Within hybrid DFT (HSE06), GaKO$_2$ (space group P6$_3$/mmc) is found to have a calculated VBM–CBM gap of 5.01 eV. Within DFT (LDA), Sb2O2S (space group P21/m) is found to have a m$_h$* (harmonic average over directions) of 1.972 m0.